r2SCAN meta-GGA run on CsRb2TlCl6 (No. 146) finished: mean electron mass = 1.21 m_e
WC run on LiSrAs (No. 194) finished: mean electron mass = 0.40 m_e